First-principles data

gallium(III) nitride (No. 216), shifted antiphase boundary (APB) on the (110) plane, spacing between periodic images d = 30 Å / HSE06 on r2SCAN geometries (remark: not checked against measurements) / calculated bandgap narrowing 0.135 eV / ΔEv relative to the perfect crystal 0.135 eV / CBM shift relative to the perfect crystal 0.000 eV / calculated reference band gap, defect-free bulk 3.017 eV
layered hexagonal Al0.67Sc0.33N alloyed with La (8.33% of the cation sublattice), flat layers imposed, wz (0001) in-plane lattice, ε∥ = +3%, 1 SQS, Al28Sc16La4N48 / r2SCAN+rVV10 / volume per cation site 23.11 Å^3 / axial ratio 1.323 / average in-plane normal stress, (σ1 + σ2)/2, tension positive -8.4 GPa
Cl interstitial in amorphous InGaZnO4, where at net charge -1 it sits as a chloride ion forming a 2.42 Å Cl–Zn bond plus 2.95 Å and 2.96 Å Cl–In bonds, electron chemical potential at the CBM, referred to (1/2)Cl2 / HISS (remark: a learned potential made the glass; not checked against measurements; one site in one model) / E_form, charge state -1 -0.69 eV
gas-phase dissociation n-C3F7OCF=CF2 → CF3CF2CFOCFCF2 + F, parent molecule: perfluoro(propyl vinyl ether) / B2GP-PLYP-D3(BJ)//ωB97X-D3(BJ) (remark: not checked against measurements) / bond dissociation energy (BDE) at 0 K 5.04 eV
amorphous oxide with a metal composition of In:Ga:Zn = 2:2:1, O atom (bonded to 3 In and 1 Ga; 2.90 Å from the defect) at interstitial H (charge -1; as H on metal; nearest metals In at 1.9 Å, In at 2.0 Å, Zn at 2.5 Å, Ga at 2.7 Å and Zn at 3.1 Å) / LAK on r2SCAN geometries (remark: such values missed their lab check; a learned potential made the glass; usually not the lowest form at this charge; includes a lasting rearrangement of the glass) / C_Q(¹⁷O) 1.55 MHz
GaH2(NH3) → GaH2 + NH3 (gas phase) / ωB97M-V//ωB97X-D3(BJ) (remark: not checked against measurements) / bond dissociation energy (BDE) at 0 K 0.66 eV
Hf(NH)I2(ads) → HfNI2(ads) + H(ads) on HfN(100) with mixed Hf/N termination / RPBE//rev-vdW-DF2 (remark: the program warned about an electronic state; the barrier may be too low, as DFT didn't follow the whole path) / Ea from the adsorbed reactant 1.01 eV
free-standing (001) slab of monoclinic (P21/c) ZrO2 with 6 cation layers, 2 NH3(ads) per side per cell, cell area 27 Å² / r2SCAN on r2SCAN+rVV10 geometries (remark: not checked against measurements; sensitive to the arrangement of H) / magnitude of the vacuum-level offset between the two faces 0.00 eV